gaseous RhF(NH2), name: amidofluororhodium by ωB97M-V//ωB97X-D3(BJ) (remark: a ground state's spin is unsure; spin-contaminated) → N 2p character of the orbital vacated on vertical ionization 84 %, Rh 4d character of the orbital vacated on vertical ionization 14 %, RMS radius of the vertically ionized orbital 1.3 angstrom
gaseous Hf(NCO)4, name: tetrakis(isocyanato)hafnium by ωB97M-V//ωB97X-D3(BJ) → N 2p character of the orbital vacated on vertical ionization 63 %, O 2p character of the orbital vacated on vertical ionization 33 %, RMS radius of the vertically ionized orbital 3.0 angstrom